First-principles data

DFT-r2SCAN gives delafossite CuEuO₂ a net magnetic moment μ of 1.50 μB/atom.
r²SCAN+rVV10 gives CaGa2O4 (Pmmn) a net magnetic moment μ of 0.00 μB/atom.
DFT-PBE gives CoNaCs₂Cl₆ (Fm3̄m, cubic) a net magnetic moment μ of 0.00 μB/atom.
r²SCAN+U predicts that TiTl₃F₆ (Immm, orthorhombic) (remark: the magnetic order is undecided) has a net magnetic moment μ of 0.10 μB/atom.
DFT-PBE predicts that Li2SiS3 (Cmc21) has a net magnetic moment μ of 0.00 μB/atom.
r²SCAN+rVV10 predicts that HfGaS₃ (P3̄m1, trigonal) has a net magnetic moment μ of 0.00 μB/atom.
r²SCAN+rVV10 gives GdRbTeS (Pmmn, orthorhombic) a net magnetic moment μ of 0.00 μB/atom.
Experiment gives TiLaO3 (phase not stated) a saturation moment per atom of 0.0014 μB (polycrystal, 4.2 K, weak ferromagnet, approximate value). DFT-r2SCAN gives orthorhombic TiLaO₃ a net magnetic moment μ of 0.00 μB/atom.
r²SCAN+U predicts that Ba8Mn13Pd3O40 (P-1) (remark: the magnetic order is undecided) has a net magnetic moment μ of 0.05 μB/atom.
r²SCAN+rVV10 gives BeLiN (Pmn2₁, orthorhombic) a net magnetic moment μ of 0.00 μB/atom.
r²SCAN+rVV10 gives KGeBr₃ (P2₁3, cubic) a net magnetic moment μ of 0.00 μB/atom.
r²SCAN+U predicts that CrBaF₄ (C2/m, monoclinic) (remark: the magnetic order is undecided) has a net magnetic moment μ of 0.67 μB/atom.
In experiments on Fe2O3 (γ (maghemite)), the saturation moment per atom is 0.478 μB (0 K). DFT-r2SCAN predicts that Fe₂O₃ (P3̄1c, trigonal) (remark: the magnetic order is undecided) has a net magnetic moment μ of 1.00 μB/atom.
DFT-r2SCAN gives Ta2WCP (Cmcm) a net magnetic moment μ of 0.00 μB/atom.
DFT-r2SCAN gives Na₃KRb₂As₂ (Pn3̄m, cubic) a net magnetic moment μ of 0.00 μB/atom.
DFT-r2SCAN predicts that Os₂ZrHf (Fm3̄m, cubic) has a net magnetic moment μ of 0.00 μB/atom.
DFT-r2SCAN gives CoNi₃Li₄O₈ (C2/m, monoclinic) a net magnetic moment μ of 0.19 μB/atom.
DFT-HSE06 gives AuLu₁₆Li₁₅O₃₂ (Pmm2, orthorhombic) a net magnetic moment μ of 0.00 μB/atom.
r²SCAN+rVV10 gives MnCd₂CaTe₄ (Pmn2₁, orthorhombic) a net magnetic moment μ of 0.00 μB/atom.
DFT-r2SCAN predicts that BiCaNaF₆ (P3, trigonal) has a net magnetic moment μ of 0.00 μB/atom.
DFT-r2SCAN predicts that RhSbO₄ (P4̄2₁m, tetragonal) has a net magnetic moment μ of 0.00 μB/atom.
rev-vdW-DF2 predicts that MgOHCl (R3m, rhombohedral) has a net magnetic moment μ of 0.00 μB/atom.
r²SCAN+rVV10 gives LuAcCl6 (P42/m) a net magnetic moment μ of 0.00 μB/atom.
r²SCAN+U gives FeGeO3(OH) (Pm) a net magnetic moment μ of 0.00 μB/atom.
DFT-r2SCAN predicts that SrZrTiO5 (Pmn21) has a net magnetic moment μ of 0.00 μB/atom.
DFT-r2SCAN gives Zn₂B₂O₅ (C2/c, monoclinic) a net magnetic moment μ of 0.00 μB/atom.
DFT-r2SCAN predicts that InIrSc₂ (Fm3̄m, cubic) has a net magnetic moment μ of 0.00 μB/atom.
DFT-PBE gives SnCu₂BaSe₄ (Ama2, orthorhombic) a net magnetic moment μ of 0.00 μB/atom.
DFT-r2SCAN gives Zn₅Ni₅Ca₂ (Cmmm, orthorhombic) a net magnetic moment μ of 0.00 μB/atom.
rev-vdW-DF2 predicts that Pd₂Ba₃O₄Br₂ (I4/mmm, tetragonal) has a net magnetic moment μ of 0.00 μB/atom.
r²SCANh gives Li₇Ge₂O₆F₃ (R3̄, rhombohedral) a net magnetic moment μ of 0.00 μB/atom.
As measured, Fe0.5Ni0.5 (alloy, Fm-3m) has a saturation moment per atom of 1.56 μB (single crystal, 300 K, disordered, volume magnetization). DFT-PBE gives NiFe (Pnma, orthorhombic) a net magnetic moment μ of 1.65 μB/atom.